[DD-r2SCANH with spin-orbit coupling] Sr5CaAl2O8F2 [Fmm2, no. 42]: computed VBM–CBM gap = 7.75 eV
[r2SCAN+rVV10] Tl2RuCl6 [I4/mmm, no. 139]: magnetic moment = 0.00 μB per atom